Calculated properties

rutile titanium(IV) oxide, hydrogen interstitial defect, q = 0, S = 1/2, approximately C1 symmetry; r2SCAN on HSE06 geometries; summed spin population Σρ(H) 0.00 electrons; summed spin population Σρ(O) 0.01 electrons; summed spin population Σρ(Ti) 0.98 electrons
gas-phase reaction [InCl2Br]2 → 2 InCl2Br; a collision-limit estimate on CCSD(T)//PBE0-D3(BJ) (remark: not checked against measurements); upper-bound log10 k(p→∞) at 200 °C, with k in s⁻¹ 5.3; upper-bound log10 k(p→∞) at 300 °C, with k in s⁻¹ 7.8; upper-bound log10 k(p→∞) at 400 °C, with k in s⁻¹ 9.5
Mo(CO)₂/Mo(110) adsorption system; optB88-vdW//rev-vdW-DF2 (remark: the same calculation in rev-vdW-DF2 missed its lab check); formation energy relative to Mo(s), CH₄(g), H₂O(g) and H₂(g) 1.87 eV
solid Zn2(C8H18NO)2(Et)2 (C8H18NO has SMILES CC(CC(C)(C)[O-])N(C)C), P1̄ phase, molecular solid, 1 formula unit in each primitive cell; r2SCAN+rVV10//rev-vdW-DF2 (remark: the same calculation in rev-vdW-DF2 missed its lab check on differences between like compounds; melting and decomposition are ignored); common logarithm of the equilibrium vapor pressure in Pa at 25 °C -7.0; common logarithm of the equilibrium vapor pressure in Pa at 125 °C -0.7; common logarithm of the equilibrium vapor pressure in Pa at 175 °C 1.4; common logarithm of the equilibrium vapor pressure in Pa at 225 °C 3.0; sublimation temperature T_sub at a vapour pressure of 1 mmHg 469 K
monolayer H-MoTe2 on a polar monolayer of α-In2Se3-type Ga2S3, 1×1 on 1×1 cells, the polar layer strained to fit, as the polar layer's dipole switches from away from H-MoTe2 to toward it; optB86b-vdW (remark: not checked against measurements); energy change ΔE 1.76 meV Å⁻²; variation of the out-of-plane electrostatic potential step Δφ (upper vacuum minus lower vacuum) 2.705 V; change in the valence band offset (H-MoTe2's edge minus the polar layer's) -1.256 eV; change in the conduction band offset (H-MoTe2's edge minus the polar layer's) -1.150 eV; change in the mean electrostatic potential at H-MoTe2's atoms relative to the polar layer's 1.233 V
dissociative (e,2e) reaction of gas-phase LaCl₃(C₂H₄) leading to neutral LaCl₂(C₂H₄) and the Cl⁺ ion; CCSD(T)//ωB97X-D3(BJ) (remark: not checked against measurements); 0 K thermochemical threshold energy 17.73 eV
F atom elimination from AsF₂Br upon gas-phase electron capture to leave the AsFBr⁻ anion; ωB97M-V//ωB97X-D3(BJ) (remark: not checked against measurements; a ground state's spin is unsure); 0 K thermochemical threshold energy 3.11 eV
a free-standing (111) film of 3 cation layers cut from polar orthorhombic (Pca21) HfO2, polar axis c, with 4 H2O taken up on each face and 1 × (H⁺ taken off on the positive face and H⁺ added on the negative face) per 45 Å² cell; r2SCAN+rVV10 (remark: not checked against measurements); effective coordination number (ECoN) of cation layer 1 from the positive polar face 6.8; effective coordination number (ECoN) of cation layer 2 from the positive polar face 6.7; effective coordination number (ECoN) of cation layer 3 from the positive polar face 6.7
clean mixed-dimer InP(001)-(2×4) surface, reaction In(CH3)3(g) → In(CH3)2* + CH3* (dissociative adsorption; In(CH3)2 goes to the P atom and CH3 to the In atom) at the two atoms of one dimer (bare In and bare P), periodic surface cell, 2.77 nm²; RPBE//r2SCAN+rVV10 (remark: not checked against measurements); E_ads before reaction (negative = bound) -0.15 eV; energy of the product relative to the separated reactants -0.66 eV
clean (001) surface of germanium with 2×1 periodicity, reaction GeH4(g) → GeH3* + H* (dissociative adsorption) at neighbouring atoms of two dimers in one row (bare Ge and bare Ge), periodic surface cell, 2.56 nm²; r2SCAN+rVV10; Ge-Ge internuclear distance across the new bond in the optimized product structure 2.42 Å; H-Ge internuclear distance across the new bond in the optimized product structure 1.55 Å
amorphous indium zinc oxide with an atomic In:Zn ratio of 1:2, In atom (bonded to 5 O; 3.06 Å from the defect) at interstitial H (charge -1; as H on metal; nearest metals In at 1.9 Å, In at 1.9 Å, In at 3.1 Å, Zn at 3.1 Å and Zn at 3.2 Å); DFT (r2SCAN) (remark: not checked against measurements; a learned potential made the glass; usually not the lowest form at this charge; without the cell's charged background, about 0.2 eV higher per unit of positive charge; with the core hole its sign may differ); ΔEB(In 1s, initial state) with respect to the pristine-film In average 0.05 eV; ΔEB(In 1s, initial state) with respect to the same site in the defect-free cell -0.09 eV
loss of one H atom from adsorbed CH₃CH₂CHCH₂ to the Ru(101̄1) surface, leaving CH₃CHCHCH₂* and H*; harmonic transition-state theory on optB88-vdW//rev-vdW-DF2 (remark: the same calculation in rev-vdW-DF2 missed its lab check on barriers); log₁₀ of the forward rate constant kf (s⁻¹) at 200 °C 11.9; log₁₀ of the forward rate constant kf (s⁻¹) at 300 °C 12.1; log₁₀ of the forward rate constant kf (s⁻¹) at 400 °C 12.3; log10 kb (s⁻¹ per site, unit coverages) at 300 °C 7.0; log₁₀ of the surface reaction probability per collision from the gas phase at 300 °C 0.0
Ge-H bond breaking on germanium with H2O as the attacking species (Ge(GeH₃)(OH)₂-H cluster, aq.), associative reaction in pure water with 3 more waters included explicitly; ωB97M-V/SMD//B3LYP-D4 (remark: this method missed its lab check; ωB97M-V's barriers for Ge and SiGe are far above those from measured etch rates); effective activation Gibbs energy at 25 °C (maximum rise above the lowest preceding minimum, reactants included) 148.1 kJ/mol; decadic logarithm of the Eyring–Polanyi rate per bond in s⁻¹ at 25 °C in neat water -13.2
amorphous mixed oxide of indium, gallium and zinc in the atomic proportions 2:1:1, O atom (bonded to 2 In and 1 Ga; 2.66 Å from the defect) at an O vacancy (charge 0; the missing O was bonded to 2 In and 2 Zn; nearest metals Zn at 1.6 Å, Zn at 1.9 Å, In at 2.1 Å, In at 2.5 Å and Ga at 3.4 Å); LAK on r2SCAN geometries (remark: such values missed their lab check; a learned potential made the glass); ¹⁷O quadrupole coupling constant (C_Q) 5.42 MHz
aqueous oxidation of the Ge-Ge bond of GeH(SiH3)2-GeH3 (a cluster model of SiGe) by HO2⁻, 1 M etchant plus 3 more explicit water molecules, one-step oxidation channel, not the lowest channel identified; ωB97M-V/SMD//B3LYP-D4 (remark: this method missed its lab check; ωB97M-V's barriers for Ge and SiGe are far above those from measured etch rates); effective activation Gibbs energy at 25 °C (maximum rise above the lowest preceding minimum, reactants included) 116.8 kJ/mol
wurtzite gallium mononitride in P6₃mc, #186, silicon at the nitrogen position, total spin moment of 2 μB in the +1 charge state and 1 μB in the 0 charge state; DD-r2SCAN (remark: one charge is never the lowest (negative U); the same atoms are lower as another defect; such values missed their lab check); ΔE_rel at q = +1, initial geometry q = 0 0.52 eV; Huang–Rhys factor S for relaxation in charge state +1 from the geometry of charge state 0 12; effective phonon energy ħΩ in charge state +1, along the +1/0 configuration coordinate 36 meV; ΔE_rel at q = 0, initial geometry q = +1 0.56 eV; Huang–Rhys factor S for relaxation in charge state 0 from the geometry of charge state +1 12; effective phonon energy ħΩ in charge state 0, along the +1/0 configuration coordinate 39 meV
amorphous Al₂O₃ with 7.2 OH/nm², full inhibitor layer of acetylacetone (enol) (bound by Hacac + OH* → C5H7O2* + H2O), surface cell area 1.11 nm², 3.6 molecules nm⁻²; ωB97M-V//r2SCAN+rVV10 (remark: r2SCAN+rVV10 missed its lab check on layers' densities and losses; one patch of a glass that a learned potential made; the slab has a lower form); mean ΔE_rxn per molecule -0.45 eV; adsorption reaction energy of the weakest-bound molecule in the layer (negative = exothermic) -0.10 eV
gaseous NCl3, name: nitrogen trichloride; ωB97M-V//ωB97X-D3(BJ); vertical ionization potential 10.36 eV
wurtzite aluminium nitride, lanthanum at the aluminum position, neutral defects at 1e20 cm⁻³; PBEsol (partly with r2SCAN force constants) + T-matrix and Boltzmann transport (remark: the same calculation in r2SCAN missed its lab check; from a small supercell, whose images affect the defect strongly); mean phonon-defect scattering rate τ⁻¹ at 2 THz from the mass perturbation VM alone 3.7 ns⁻¹; mean phonon-defect scattering rate τ⁻¹ at 3 THz from the mass perturbation VM alone 45 ns⁻¹; mean phonon-defect scattering rate τ⁻¹ at 4 THz from the mass perturbation VM alone 380 ns⁻¹; mean phonon-defect scattering rate τ⁻¹ at 6 THz from the mass perturbation VM alone 91 ns⁻¹; mean phonon-defect scattering rate τ⁻¹ at 8 THz from the mass perturbation VM alone 65 ns⁻¹; mean phonon-defect scattering rate τ⁻¹ at 12 THz from the mass perturbation VM alone 68 ns⁻¹
diamond (carbon), hydrogen at a substitutional site, neutral, off-center H, 1 unpaired electron; HSE06 (partly with r2SCAN force constants) + T-matrix and Boltzmann transport (remark: the same calculation in r2SCAN missed its lab check; leaves out scattering by the defect's spin or reorientation; rough, as it's largely extrapolated to long waves; from a small supercell, whose images affect the defect strongly); κ_lat(300 K) at a defect concentration of 1×10²¹ cm⁻³ 265 W/m-K
bimolecular gas-phase exchange HfCl₄ + AlH₃ → HfHCl₃ + AlH₂Cl; collision-limit rate theory on PBE0-D3(BJ)//ωB97X-D3(BJ) (remark: not checked against measurements; no saddle was found, and the real rate may be far lower); upper limit to log₁₀ k at 100 °C (high-pressure limit, k in cm³ molecule⁻¹ s⁻¹) -13.2; upper limit to log₁₀ k at 200 °C (high-pressure limit, k in cm³ molecule⁻¹ s⁻¹) -12.0; upper limit to log₁₀ k at 300 °C (high-pressure limit, k in cm³ molecule⁻¹ s⁻¹) -11.2; upper limit to log₁₀ k at 400 °C (high-pressure limit, k in cm³ molecule⁻¹ s⁻¹) -10.7
amorphous SiO₂ with 4.1 F atoms/nm², O atom (in C2H4O; bonded to C, and to Si of the surface) of reacted MeCHO (inserted into a surface Si-O bond), surface coverage 0.69 nm⁻²; HSE06 ΔSCF on r2SCAN+rVV10 geometries (remark: its lab check passed, but had no case like this; one small patch, and a learned potential made the glass; the surface is metastable, as it has a lower form; other products may be lower); O 1s BE (vs. E_vac of the adsorbate-free surface, one-point calibration to experiment) 538.46 eV; O 1s CLS relative to the substrate component -0.34 eV
amorphous InGaZnO₄ with a low mass density of 5.53 g cm⁻³, O atom (bonded to 2 In and 1 Zn; 3.93 Å from the defect) at an O vacancy holding one H (charge -1; as H on metal; the missing O was bonded to 2 In and 1 Zn; nearest metals In at 2.0 Å, In at 2.1 Å, Zn at 2.7 Å, Zn at 3.5 Å and In at 3.6 Å); DFT (r2SCAN) (remark: not checked against measurements; a learned potential made the glass; it may ionize in a larger cell; metals trap two of the electrons, and in HSE06 such forms are almost never as stable as charge +1; without the cell's charged background, about 0.2 eV higher per unit of positive charge; with the core hole its sign may differ); ΔEB(O 1s, initial state) with respect to the pristine-film O average -0.51 eV; ΔEB(O 1s, initial state) with respect to the same site in the defect-free cell 0.12 eV
N adlayer on the Si-terminated t-WSi₂(112) surface, cell cross-section 1.24 nm^2; r2SCAN+rVV10//rev-vdW-DF2 (remark: not checked against measurements); mean reaction energy per adsorbate for forming the adlayer from N₂(g), at 0.8 nm⁻² -1.04 eV; mean reaction energy per adsorbate for forming the adlayer from N₂(g), at 2.4 nm⁻² -1.16 eV
bare TiN(100), reaction Ru(EtCp)(dmpd) → Ru(EtCp)* + dmpd* (Ru(EtCp)(dmpd) = (2,4-dimethylpentadienyl)(ethylcyclopentadienyl)ruthenium) at a full inhibitor layer of trimethoxy(propyl)silane (bound by Si(nPr)(OMe)3 → SiC5H13O2* + CH3O*; 1.7 per nm²), 1.78 nm² cell, gas at 10 Pa; transition-state theory on rev-vdW-DF2//r2SCAN+rVV10 (remark: not checked against measurements; a structure isn't fully relaxed; from a constrained structure, not a true saddle; its electronic state is in doubt; the final products' energy is unknown; with estimated vibrations); log10 of the net rate per site in s⁻¹ at 150 °C, ignoring competing reactions -59.4; log10 of the net rate per site in s⁻¹ at 250 °C, ignoring competing reactions -48.3; log10 of the net rate per site in s⁻¹ at 350 °C, ignoring competing reactions -40.8
B2 ZrRu in Pm-3m, r2SCAN structure; r2SCAN + spin-orbit coupling + Boltzmann transport with a constant mean free path (remark: the same calculation in r2SCAN missed its lab check); 295 K ordinary Hall coeff. (low field, − for electrons, + for holes) 2.66 ×10⁻¹⁰ m³/C
Pca2₁ Hf₀.₅Zr₀.₅O₂ with 6.25% Gd on cation sites, compensated by vacancies on 1.56% of O sites, (111) film, +3% biaxial strain, Hf₁₅Zr₁₅Gd₂O₆₃ SQS cell, single domain, axis 1 = long axis, axis 3 ∥ P (fluorite reference); r2SCAN+rVV10 (remark: not checked against measurements); elastic constant C44 73 GPa; elastic constant C55 32 GPa; elastic constant C66 74 GPa
zinc blende SiGe, zinc interstitial defect, atomically ordered alloy, defect with charge q = +2; DFT (r2SCAN) (remark: such values missed their lab check; one k-point can split like atoms by about 0.3 eV); ΔEB(Ge 2p) relative to the perfect crystal (initial state, mean of 6 atoms 2.8 Å from the defect centre) 0.81 eV
LaF₃ bulk in P-3c1, etch reaction LaF3(s) + 3 Hhfac(g) → La(hfac)3(g) + 3 HF(g); rev-vdW-DF2//r2SCAN+rVV10 (remark: only r2SCAN+rVV10 has a lab check's verdict); ΔE_rxn per atom removed (overall reaction) 2.97 eV
gas-phase dissociative electron attachment e⁻ + PbMe → Pb⁻ + CH3; B2GP-PLYP-D3(BJ)//ωB97X-D3(BJ) (remark: not checked against measurements); 0 K thermochemical threshold energy 1.14 eV
BF/W(110) adsorption system; rev-vdW-DF2; minimum adsorbate–surface B–W distance 2.24 Å; d(B–F) in the adsorbate 1.34 Å
H⁻ + SiH(NSi₂H₆)⁺ ion-pair channel of gas-phase SiH₂(NSi₂H₆) under electron impact; r2SCAN-D4//ωB97X-D3(BJ) (remark: not checked against measurements); 0 K thermochemical threshold energy 9.78 eV